When a neutral Ru-on-Y antisite in YRuGa5 in P4/mmm (28-atom cell, from the pure elements) is calculated with DFT (PBEsol), the energy of formation is 4.28 eV.

When a neutral palladium-on-nickel antisite in tetragonal PdNi2Si2 in No. 127 (relative to the pure elements, supercell of 30 atoms) is calculated with PET-OMat-S (machine-learned potential), the energy of formation is 0.34 eV.

When a neutral carbon-site vacancy (site 4 of 4) in orthorhombic ZrSi2C3 in No. 25 (relative to the pure elements, supercell of 48 atoms) is calculated with DFT (PBEsol), the energy of formation is 2.95 eV.

We ran HSE06 hybrid DFT on a neutral oxygen-site vacancy (site 2 of 3) in orthorhombic BaUO4 in No. 57 (relative to the pure elements, supercell of 24 atoms) (remark: doubtful: it includes the strain energy of another functional's geometry) and found that its energy of formation is 4.94 eV.

When a neutral nickel-site vacancy (next to 4 Fe, 4 Ni and 4 Pt) in orthorhombic Fe3Pt2Ni3 in No. 47 (relative to the pure elements, supercell of 32 atoms) is calculated with BEEF-vdW (remark: doubtful: it includes the strain energy of another functional's geometry), the energy of formation is 1.33 eV.

We ran PET-MAD-S 1.6 (machine-learned potential) on a neutral gallium-on-iridium antisite (site 1 of 3) in tetragonal La2Ir4CuGa3 in No. 115 (relative to the pure elements, supercell of 30 atoms) and found that its energy of formation is 0.61 eV.

When a neutral indium-on-palladium antisite (site 4 of 5) in tetragonal Pd14InSb in No. 123 (relative to the pure elements, supercell of 32 atoms) is calculated with r2SCAN meta-GGA, the energy of formation is -2.01 eV.

We ran DFT (PBEsol) on a neutral copper-site vacancy in tetragonal CaY2Cu in No. 123 (relative to the pure elements, supercell of 32 atoms) and found that its energy of formation is 1.16 eV.

When a neutral manganese-on-iridium antisite in cubic HfMnIr2 in No. 225 (relative to the pure elements, supercell of 32 atoms) is calculated with DFT (PBEsol), the energy of formation is 1.37 eV.

We ran HSE06 hybrid DFT on a neutral phosphorus-on-manganese antisite in tetragonal SrMnP in No. 129 (relative to the pure elements, supercell of 24 atoms) (remark: doubtful: it includes the strain energy of another functional's geometry) and found that its energy of formation is -0.24 eV.

We ran r2SCAN meta-GGA on a neutral Ge-on-Sn antisite (next to 4 Ge) in Sn2Si5C2Ge5 in P1 (28-atom cell, from the pure elements) and found that its energy of formation is -0.63 eV.

When a neutral native chlorine interstitial in argyrodite Li6PO5Cl (relative to the pure elements, supercell of 52 atoms) is calculated with BEEF-vdW (remark: doubtful: it includes the strain energy of another functional's geometry), the energy of formation is 6.81 eV.

We ran optB88-vdW on a neutral palladium-on-silver antisite in tetragonal La2Pd3AgP4 in No. 115 (relative to the pure elements, supercell of 40 atoms) (remark: doubtful: it includes the strain energy of another functional's geometry) and found that its energy of formation is -1.17 eV.

When a neutral B vacancy in Al2BAs3 in Imm2 (30-atom cell, from the pure elements) is calculated with DFT-LDA (remark: doubtful: it includes the strain energy of another functional's geometry), the energy of formation is 1.66 eV.

We ran AM05 on a neutral barium-site vacancy in tetragonal Ba2GeTe2F2 in No. 115 (relative to the pure elements, supercell of 28 atoms) (remark: doubtful: it includes the strain energy of another functional's geometry) and found that its energy of formation is 4.15 eV.

When a neutral oxygen interstitial defect in rhombohedral Ti5V8 in No. 166 (Ti-rich case, periodic cell with 52 atoms) is calculated with MS0 (remark: doubtful: it includes the strain energy of another functional's geometry), the energy of formation is -5.21 eV.

We ran HSE06 hybrid DFT on a neutral Ge-on-Si antisite (site 3 of 6) in Si6GeSn5 in Cm (36-atom cell, from the pure elements) (remark: doubtful: it includes the strain energy of another functional's geometry) and found that its energy of formation is -0.19 eV.

When a neutral boron-site vacancy (site 1 of 3) in orthorhombic Ta2NbMoB4 in No. 38 (relative to the pure elements, supercell of 24 atoms) is calculated with r2SCAN meta-GGA, the energy of formation is 2.33 eV.

We ran vdW-DF3-opt1 on a neutral tin-site vacancy (next to 6 Ag, 2 In and 4 Sn) in orthorhombic Au2Ag7InSn2 in No. 38 (relative to the pure elements, supercell of 36 atoms) (remark: doubtful: it includes the strain energy of another functional's geometry) and found that its energy of formation is -0.41 eV.

When a neutral native rhodium interstitial in trigonal BaRhO6I in No. 149 (relative to the pure elements, supercell of 27 atoms) is calculated with TM (remark: doubtful: it includes the strain energy of another functional's geometry), the energy of formation is 3.20 eV.

When a neutral K vacancy in KTiF2Cl2 in P4/mmm (24-atom cell, from the pure elements) is calculated with SevenNet-0 (machine-learned potential), the energy of formation is 2.04 eV.

We ran r2SCAN+D4 on a neutral lithium interstitial defect in rhombohedral Ga5Al2P7 in No. 160 (relative to the pure elements, supercell of 42 atoms) and found that its energy of formation is 0.81 eV.

We ran DFT (PBEsol) on a neutral O vacancy (site 2 of 2) in BaEuFe2O5 in P4/mmm (36-atom cell, from the pure elements) (remark: not the ground state) and found that its energy of formation is 3.83 eV.

When a neutral carbon interstitial defect in trigonal Mo2CuAl9 in No. 149 (relative to the pure elements, supercell of 36 atoms) is calculated with HSE06 hybrid DFT (remark: doubtful: it includes the strain energy of another functional's geometry), the energy of formation is 0.96 eV.

When a neutral oxygen-site vacancy (next to 1 Pb and 1 Ti) in trigonal Ba3Ti2PbO9 in No. 164 (relative to the pure elements, supercell of 30 atoms) is calculated with DFT (PBEsol), the energy of formation is 1.76 eV.

We ran DFT-LDA on a neutral germanium-site vacancy in tetragonal ordered Si1.5Ge0.5C in No. 115 (relative to the pure elements, supercell of 48 atoms) (remark: doubtful: it includes the strain energy of another functional's geometry) and found that its energy of formation is -0.87 eV.

We ran rMS-RPBEl on a neutral arsenic-on-aluminum antisite (site 1 of 7) in rhombohedral Al7P3As4 in No. 160 (relative to the pure elements, supercell of 42 atoms) (remark: doubtful: it includes the strain energy of another functional's geometry) and found that its energy of formation is 2.70 eV.

We ran r2SCAN meta-GGA on a neutral ruthenium-site vacancy in hexagonal NbRuGe in No. 187 (relative to the pure elements, supercell of 36 atoms) (remark: doubtful) and found that its energy of formation is 2.30 eV.

We ran PBEsol+D3(BJ) on a neutral Te vacancy (site 5 of 9) in Bi5SbTe9 in P3m1 (45-atom cell, from the pure elements) (remark: doubtful: it includes the strain energy of another functional's geometry) and found that its energy of formation is 2.48 eV.

We ran r2SCAN+rVV10 on a neutral manganese-site vacancy (4-fold site) in monoclinic BaSr2Mn2Si4O14 in No. 5 (relative to the pure elements, supercell of 46 atoms) and found that its energy of formation is 7.50 eV.

When a neutral fluorine-site vacancy (site 2 of 2) in cubic Nb2F5 in No. 229 (Nb-rich case, periodic cell with 42 atoms) is calculated with r2SCAN meta-GGA, the energy of formation is 1.90 eV.

We ran r2SCAN meta-GGA on a neutral rhodium-on-silicon antisite (5-fold site) in tetragonal MgLa2Rh4Si3 in No. 115 (relative to the pure elements, supercell of 30 atoms) and found that its energy of formation is 2.06 eV.